{"formula": "LaPtGeSi2", "sg": "P4/nmm", "xc": "r²SCAN", "heat of formation [eV atom⁻¹]": -0.81}
{"formula": "tetragonal Co4Ge2MnZn", "sg": "P4/mmm, tetragonal", "xc": "r²SCAN", "V/N [Å3/atom]": 11.5}
{"formula": "LuTa7Rh2", "sg": "P4/mmm", "case": "(001) surface, another cut", "xc": "r²SCAN", "surface formation energy [J/m^2]": 1.90}
{"formula": "CsNiGe", "sg": "Pnma", "xc": "r²SCAN", "heat of formation [eV atom⁻¹]": -0.13}
{"formula": "(101)-oriented orthorhombic CuS2Y surface", "sg": "Pnma, orthorhombic", "xc": "r2SCAN+rVV10", "IP [eV]": 5.05}
{"formula": "(211)-oriented fcc Ag surface", "measured": "Ag (Fm-3m): mean surface energy = 1.14 J/m² (crystal-vapor)", "xc": "r²SCAN", "surface formation energy [J/m^2]": 1.04}
{"formula": "triclinic H2O6Se2Sr", "sg": "P-1, triclinic", "xc": "r2SCAN+rVV10", "mass density [g/cm³]": 3.87, "energy relative to competing phases [meV per atom]": -1, "E_coh [eV atom⁻¹]": 4.12}
{"formula": "CdCl2-type CdBr2", "sg": "R-3m", "measured": "band gap = 4.5 eV", "xc": "r2SCAN+rVV10", "calculated direct band gap [eV]": 3.56}
{"formula": "4H-SiC, doped with 10^18.1 cm⁻³ Al, grown at 2100 °C with anion share 0.8 and 10^−4 bar of hydrogen, annealed at 1950 °C", "xc": "r2SCAN", "remark": "hydrogen from H2 or its compound with the anion, whichever gives it the lower chemical potential", "log₁₀(p/cm⁻³)": 17.52, "decimal logarithm of the compensation charge density in cm⁻³": 13.6, "solid solubility as log10(atoms/cm³)": 20.54, "dopant chemical potential relative to saturation [eV]": -1.81}
{"formula": "orthorhombic Nb3NiSi3", "sg": "Immm, orthorhombic", "xc": "GGA-PBEsol", "V/N [Å3/atom]": 14.8}
{"formula": "Li2BaO2", "sg": "Pnma", "xc": "r²SCAN", "total magnetic moment per atom [μB/atom]": 0.00}
{"formula": "orthorhombic Hf2N2O", "sg": "Ibca, orthorhombic", "case": "hafnium-site scandium (ScHf)", "xc": "r2SCAN, against HSE06's band edges", "acceptor CTL w.r.t. VBM [eV]": 0.07, "deepest defect level measured from the nearest band edge [eV]": 0.07}
{"formula": "trigonal BaMnO6Sb", "sg": "P312, trigonal", "xc": "r2SCAN+U", "heat of formation [eV atom⁻¹]": -1.98}
{"formula": "Ge, doped with 10^19.9 cm⁻³ Ga, grown at 850 °C", "xc": "HSE with exchange set by host (25% Si, 33% Ge)", "remark": "an upper limit", "decimal logarithm of the compensation charge density in cm⁻³": 12}
{"formula": "matlockite-type BiClO", "xc": "r2SCAN+D4", "electron DOS mass [m_e]": 0.38, "minimum interband spacing to the next-higher band over near-edge electron states [eV]": 0.45, "effective electron mass m_n* in the direction of lowest mass [m_e]": 0.31, "heaviest principal electron mass [m_e]": 0.63, "vertical energy gap from the conduction band edge to the next band up [eV]": 0.46, "hole density-of-states effective mass [m_e]": 3.93}
{"formula": "orthorhombic Ac2Pt", "sg": "Pnma, orthorhombic", "xc": "r²SCAN", "heat of formation [eV atom⁻¹]": -0.82}
{"formula": "hexagonal PdRe", "sg": "P-6m2, hexagonal", "xc": "r2SCAN+rVV10", "V/N [Å3/atom]": 14.4}
{"formula": "tetragonal Al3AuIr5Zr", "sg": "P4/mmm, tetragonal", "xc": "r²SCAN", "V/N [Å3/atom]": 14.6}
{"formula": "defect chalcopyrite ZnGa2S4", "sg": "I-4", "xc": "DD-RSH-CAM with spin-orbit coupling", "calculated bandgap [eV]": 4.22}
{"formula": "trigonal HgO6Sb2", "sg": "P-31m, trigonal", "xc": "HSE", "calculated direct band gap [eV]": 2.67}
{"formula": "tantalum-doped WS2 containing 25 mol% MoS2, with a dopant concentration of 10^16.8 cm⁻³, after growth in 10^−4 bar of hydrogen at 800 °C and anion share 1 followed by annealing at 675 °C", "xc": "r2SCAN", "remark": "hydrogen from H2 or its compound with the anion, whichever gives it the lower chemical potential; an upper limit", "decimal logarithm of the compensation charge density in cm⁻³": 12}
{"formula": "rhombohedral Lu2O12W3", "sg": "R-3c, rhombohedral", "xc": "r²SCAN", "V/N [Å3/atom]": 21.1}
{"formula": "monoclinic C2NaO2", "sg": "P2_1/c, monoclinic", "xc": "r²SCAN", "V/N [Å3/atom]": 12.1}
{"formula": "rhombohedral LaNaTe2", "sg": "R-3m, rhombohedral", "xc": "r²SCAN", "V/N [Å3/atom]": 34.9}
{"formula": "trigonal Lu2Pt", "sg": "P-3m1, trigonal", "xc": "r²SCAN", "mass density [g/cm³]": 10.92, "E_coh [eV atom⁻¹]": 5.56, "D(E_F) [per eV per atom]": 0.491}
{"formula": "monoclinic BiCl6Tl", "sg": "C2/m, monoclinic", "xc": "HSE", "calculated bandgap [eV]": 2.42}
{"formula": "tetragonal As2Mg3", "sg": "P-4m2, tetragonal", "measured": "As2Mg3 (cubic, Ia-3): band gap = 2.6 eV", "xc": "r²SCAN", "calculated direct band gap [eV]": 1.71}
{"formula": "tetragonal O2Ti", "sg": "P4_2/nmc, tetragonal", "measured": "O2Ti (anatase, I41/amd): electron mass = 1 m_e (single crystal), hole mass = 0.8 m_e (298 K)", "xc": "r2SCAN+rVV10", "electron DOS mass [m_e]": 1.23, "effective electron mass m_n* in the direction of lowest mass [m_e]": 0.60, "heaviest principal electron mass [m_e]": 6.05, "vertical energy gap from the conduction band edge to the next band up [eV]": 0.46, "hole density-of-states effective mass [m_e]": 6.81, "hole effective mass in the lightest direction [m_e]": 1.40}
{"formula": "tetragonal Mo2PbTa7", "sg": "P4/nmm, tetragonal", "xc": "r2SCAN+rVV10", "mass density [g/cm³]": 14.94, "E_coh [eV atom⁻¹]": 7.37, "D(E_F) [per eV per atom]": 0.85}
{"formula": "Ho2O2Se", "sg": "P-3m1", "xc": "r²SCAN", "mass density [g/cm³]": 8.64, "energy relative to competing phases [meV per atom]": -89}
{"formula": "Pb6HBr13", "sg": "C2/m", "xc": "r2SCAN+rVV10", "total magnetic moment per atom [μB/atom]": 0.00}
{"formula": "orthorhombic GeLaRh", "sg": "Pnma, orthorhombic", "xc": "r²SCAN", "V/N [Å3/atom]": 22.3}